Within r2SCAN on HSE06 geometries, the (Ag_Zn–F_O) defect complex in wurtzite zinc oxide in P6₃mc, #186 (charge +1, spin 1/2, about Cs symmetry, nucleus: Zn with 4 O at 1.96 to 1.99 Å, 3.25 Å from the atom with the most spin, mean of 2 alike) (remark: the isotropic part lacks core polarization) is found to have an isotropic hyperfine coupling constant of ⁶⁷Zn of -5.53 MHz and a ⁶⁷Zn anisotropic hyperfine constant b (A∥ = a + 2b) of -0.68 MHz.